DFT results

| formula | symmetry | system | functional | remark | result |
|---|---|---|---|---|---|
| Sr2PbZrO6 | Fm-3m | - | MACE-MPA-0 (machine-learned potential) | - | compression modulus 138 GPa |
| Ga4PbSi | R3m | - | MACE-MPA-0 (machine-learned potential) | - | formation energy 0.13 eV atom⁻¹ |
| BiSn | I-4m2 | under biaxial strain of +1.2% in the (100) plane | DFT (PBE) | - | cell volume per atom 32.3 Å³/atom |
| MgTiO3 (magnesium titanate) | I4/mcm | - | DFT (PBEsol) | doubtful | CBM effective mass 0.78 m₀ |
| Co2Fe5Pd2Pt | Amm2 | - | SevenNet-0 (machine-learned potential) | without LO-TO splitting | highest phonon wavenumber at q = 0 (without LO–TO splitting) 303 1/cm |
| AlNbO4 (aluminum niobate) | P21/c | - | r2SCAN meta-GGA | doubtful | CBM effective mass 1.14 m₀ |
| Pt3PdGeSi3 | Pm | - | DFT (PBEsol) | - | cell volume per atom 15.1 Å³/atom |
| InAlP2 | P-4m2 | -1% uniaxial strain along [110] | PET-OMAD-S+D3(BJ) (machine-learned potential) | - | cell volume per atom 22.1 Å³/atom |